Calculated properties

PBE predicts that ordered Zr0.25Ti0.75N in R-3m (-0.8% isotropic strain within the (0001) plane) has a DOS within ~0.2 eV of EF of 0.385 states/eV per atom.
PBE predicts that NbNi in P4/nmm (at 7.5 GPa) has a DOS within ~0.2 eV of EF of 0.727 states/eV per atom and an average vF of 3.661 10⁵ m/s.
r2SCAN predicts that WNb2C3 in P-3m1 has a DOS within ~0.2 eV of EF of 0.398 states/eV per atom.
AM05 predicts that CoNi2Si6 in P-3m1 has a DOS within ~0.2 eV of EF of 0.194 states/eV per atom.
r2SCAN predicts that CsCl-type ScRu (+3% [110] uniaxial strain) has a DOS within ~0.2 eV of EF of 0.807 states/eV per atom, an average vF of 5.694 10⁵ m/s, an E(ε) − E(0) of 6.219 meV atom⁻¹ and a stress along the uniaxial loading direction (positive for tension) of 4.050 GPa.
PBE predicts that MoVS4 in P-6m2 has a DOS within ~0.2 eV of EF of 0.238 states/eV per atom, a spin polarization near the Fermi level of -45.93 % and a highest spin magnetic moment among all atomic sites of 1.002 Bohr magnetons.
r2SCAN gives AgCu2Al in F-43m (at 6 GPa) a DOS within ~0.2 eV of EF of 0.251 states/eV per atom and an average vF of 13.05 10⁵ m/s.
r2SCAN gives TiReS4 in P-6m2 a DOS within ~0.2 eV of EF of 0.485 states/eV per atom, a spin polarization near the Fermi level of 63.32 % and a highest spin magnetic moment among all atomic sites of 0.413 Bohr magnetons.
PBEsol predicts that NiAs-type IrSn has a DOS within ~0.2 eV of EF of 0.400 states/eV per atom, an average vF of 7.432 10⁵ m/s, a ħω_p (directional average) of 6.280 eV, a ħω_p,ab of 6.798 eV, a ħω_p,c of 5.088 eV and a ρ0λ averaged over transport directions of 11.16 10⁻¹⁶ Ω m².
PBE predicts that MoN in P-6m2 (using the NbN cell parameters) has a DOS within ~0.2 eV of EF of 0.622 states/eV per atom and an average vF of 5.561 10⁵ m/s.
PBE gives Pt3Cu in Pmmm (at 5 GPa) a DOS within ~0.2 eV of EF of 1.360 states/eV per atom.
PBEsol gives Ni2AgCu3 in Pm a DOS within ~0.2 eV of EF of 0.622 states/eV per atom.
PBEsol predicts that Hf2NbO6 in P-3m1 (+1.5% isotropic strain within the (0001) plane) has a DOS within ~0.2 eV of EF of 0.711 states/eV per atom, an E(ε) − E(0) of 3.889 meV atom⁻¹ and an average in-plane stress (tensile positive) of 3.976 GPa.
PBEsol predicts that PtNiSi2 in Pmn2_1 (+4.5% isotropic strain within the (010) plane) has a DOS within ~0.2 eV of EF of 0.416 states/eV per atom, an E(ε) − E(0) of 39.94 meV atom⁻¹ and an average in-plane stress (tensile positive) of 9.123 GPa.
PBE gives Co2Pt3PdNi2 in Pmm2 (-2% biaxial strain in the (100) plane) a DOS within ~0.2 eV of EF of 1.433 states/eV per atom, a spin polarization near the Fermi level of -66.49 %, a highest spin magnetic moment among all atomic sites of 1.925 Bohr magnetons, an E(ε) − E(0) of 9.231 meV atom⁻¹ and an average in-plane stress (tensile positive) of -5.560 GPa.
PBEsol predicts that Pt3Pd3GeSi2 in P-62m (+1.2% biaxial strain in the (0001) plane) has a DOS within ~0.2 eV of EF of 0.185 states/eV per atom.
PBE gives AuTe2I in Pmma (-3% isotropic strain within the (001) plane) (remark: doubtful) a DOS within ~0.2 eV of EF of 0.173 states/eV per atom.
r2SCAN gives Nb3Ga in Pm-3n (using the V3Ga cell parameters) a DOS within ~0.2 eV of EF of 0.925 states/eV per atom.
PBE predicts that WVSi2 in Pmc2_1 (using the WTiSi2 cell parameters) has a DOS within ~0.2 eV of EF of 0.688 states/eV per atom, a spin polarization near the Fermi level of -7.70 % and a highest spin magnetic moment among all atomic sites of 0.577 Bohr magnetons.
r²SCAN+rVV10 predicts that SnCuO2 in P4mm (remark: doubtful) has a DOS within ~0.2 eV of EF of 0.275 states/eV per atom.
PBEsol gives a nanosheet of VSe2 (using the NbSe2 cell parameters) (remark: doubtful) a DOS within ~0.2 eV of EF of 0.523 states/eV per atom and a spin polarization near the Fermi level of 27.74 %.
r2SCAN predicts that Hf2ZrNbN4 in P2/m has a DOS within ~0.2 eV of EF of 0.351 states/eV per atom.
MS2 predicts that RuNi2Ga in Fm-3m has a DOS within ~0.2 eV of EF of 0.931 states/eV per atom, an average vF of 2.666 10⁵ m/s, a spin polarization near the Fermi level of -34.11 % and a highest spin magnetic moment among all atomic sites of 1.128 Bohr magnetons.
PBE gives BaSrCrBiSe6 in F-43m a DOS within ~0.2 eV of EF of 0.881 states/eV per atom, a spin polarization near the Fermi level of 45.74 % and a highest spin magnetic moment among all atomic sites of 2.577 Bohr magnetons.